Benchmark for Eu5In2Sb6 (Pbam)

### Density
| source | value | notes |
|---|---|---|
| lab | 6.77 g/cm³ | theoretical density from unit cell |
| r2SCAN+rVV10 | 6.97 g/cm³ | calculated |